Computed values

formula	case	method	remark	minimum N–N pair distance r_min [Å]	N–Al distance of closest approach [Å]	N–Ni distance of closest approach [Å]	minimum Al–Al pair distance r_min [Å]	Al–Ni distance of closest approach [Å]	minimum Ni–Ni pair distance r_min [Å]
Ni45Al30N25 in amorphous form	melt-quenched, begun with parallel moments	GGA-PBEsol	its elements have begun to separate, so it may depend on the cell's size; a learned potential made the glass	2.66	1.79	1.76	2.49	2.26	2.24